CaZn2AlSi in Imm2, (100) surface plane, 12.0 Å film by optPBE-vdW (remark: doubtful: it includes the strain energy of another functional's geometry) -> surface energy 0.99 J/m2
Ti4Nb2Mo in P-1, (001) surface plane, 18.1 Å film by PET-OMAD-S (machine-learned potential) -> surface energy 2.00 J/m2
V2MoAu in P4/mmm, (110) surface plane, 6.6 Å film by r2SCAN -> surface energy 2.17 J/m2
MgAuIn in F-43m, (110) surface, 4.5 Å film by r2SCAN -> surface energy 0.84 J/m2